DFT results

Task: estimate the rVV10 result for trigonal MoWSe₂Te₂ in P3m1 (remark: without LO-TO splitting).
Answer: highest optical phonon frequency at Γ 302 1/cm

Q: What does DFT (PBEsol) give for Rb2AuI in R-3m?
A: The c33 is 14.34 GPa, the c44 is 8.96 GPa, the Poisson's ratio from the Hill-averaged bulk and shear moduli is 0.299, the isotropic aggregate VP is 1.958 km/s, the vt (polycrystal) is 1.049 km/s and the elastic-constant Debye temperature TD is 98.33 K.